Calculated properties

## N on O's site near the interface of amorphous Al2O3 on amorphous InGaZnO4, 2.5 Å into the amorphous InGaZnO4 from interface 1
HISS results
remark: one site in one model; a nearby site is lower; a lower state of another sort isn't counted; includes a wider rearrangement of the stack; the same calculation in HSE06 missed its lab check
(+2/+1) charge transition level above the a-InGaZnO4 VBM: 2.55 eV

## second transition state in the aqueous cleavage of the Si-H bond of Si(SiH3)(NH2)(OH)-H (a cluster model of silicon with nitrogen) by F⁻, 3 further explicit waters, etchant at 1 mol/L, associative path; at this point: H transfer
B3LYP-D4/C-PCM results
Si–H_LG distance (LG: leaving group): 1.482 angstrom
modulus of the imaginary frequency ωi: 195 cm⁻¹